compound  space group  case  theory  result
β′-AgZn  Pm-3m  +2.25% shear strain between [001] and [110]  r2SCAN meta-GGA  mean NN distance 2.692 Å; minimum first-shell distance around Zn 2.692 Å; maximum first-shell Zn–neighbour separation r_max 2.750 Å
Ge5SiP6  -  atomically thin sheet, biaxial strain ε∥ = +4.8%  DFT (PBEsol)  mean NN distance 2.365 Å; vertical height h between the lowest and highest atoms 4.681 Å; minimum first-shell distance around P 2.276 Å; maximum first-shell P–neighbour separation r_max 2.422 Å
trigonal Ti8Al4CN3  P-3m1  +1.5% (10-10) biaxial strain, out-of-plane dimension fixed  DFT (PBE)  mean NN distance 2.290 Å; minimum first-shell distance around N 2.088 Å; maximum first-shell N–neighbour separation r_max 2.110 Å
Au3In  Pmmn  +2.4% uniaxial strain along [100], other dimensions held  DFT (PBEsol)  mean NN distance 2.945 Å; minimum first-shell distance around In 2.951 Å; maximum first-shell In–neighbour separation r_max 2.983 Å
SnCdSe2  -  sheet, on the lattice of SnHgSe2  r2SCAN meta-GGA  mean NN distance 2.624 Å; vertical height h between the lowest and highest atoms 3.402 Å; mean bond length between the Cd site and its 3 nearest neighbours 2.695 Å
rhombohedral InGa4N5  R3m  [11-20], [1-100] shear strain component = +4.5%  DFT (PBE)  mean NN distance 1.976 Å; minimum first-shell distance around Ga 1.939 Å; maximum first-shell Ga–neighbour separation r_max 2.023 Å
AlOCl  -  atomically thin sheet, keeping the VOCl lattice  DFT (PBEsol)  mean NN distance 2.083 Å; vertical height h between the lowest and highest atoms 4.882 Å; mean bond length between the Al site and its 6 nearest neighbours 2.097 Å
collinsite (Ca2MgH4P2O10)  -  +2% (001) biaxial strain, out-of-plane dimension fixed  DFT (PBEsol)  mean NN distance 1.493 Å; minimum first-shell distance around Ca 2.389 Å; maximum first-shell Ca–neighbour separation r_max 2.761 Å
tetragonal Ti6GaAlC2  P4/mmm  keeping the Sc6GaAlC2 lattice  DFT (PBEsol)  mean NN distance 2.408 Å; mean bond length between the Ti site and its 2 nearest neighbours 2.225 Å
spinel FeCr2O4  -  +2% (001) biaxial strain, out-of-plane dimension fixed  DFT (PBEsol)  mean NN distance 1.985 Å; minimum first-shell distance around Fe 1.982 Å; maximum first-shell Fe–neighbour separation r_max 1.982 Å
rutile SnO2  -  [100], [001] shear strain component = +2.4%  DFT (PBEsol)  mean NN distance 2.064 Å; minimum first-shell distance around O 2.064 Å; maximum first-shell O–neighbour separation r_max 2.083 Å
trigonal GdLuO3  P3m1  keeping the GdScO3 lattice  DFT (PBEsol)  mean NN distance 2.209 Å; mean bond length between the Lu site and its 4 nearest neighbours 2.127 Å